DFT results

PdHg2Zn (Pmm2, no. 25)
functional: MACE-MPA-0 (machine-learned potential)
remark: without LO-TO splitting
highest Γ-point phonon frequency: 144 cm⁻¹

Sb2Te3, sheet, +3% biaxial strain in its plane
functional: DFT-LDA
remark: without LO-TO splitting
highest Γ-point phonon frequency: 168 cm⁻¹